First-principles data

wurtzite AlN in P6$_{3}$mc, No. 186, Tc at the Al position ($\mathrm{Tc_{Al}}$), charge +1, spin 1/2, about Cs symmetry, nucleus: Al with 4 N at 1.89 to 1.91 Å, 3.22 Å from the atom with the most spin
functional: r2SCAN on HSE06 geometries
remark: the isotropic part lacks core polarization
²⁷Al isotropic hyperfine coupling constant: 12.5 MHz
²⁷Al dipolar hyperfine coupling b (A$_{∥}$ = a$_{iso}$ + 2b): 1.75 MHz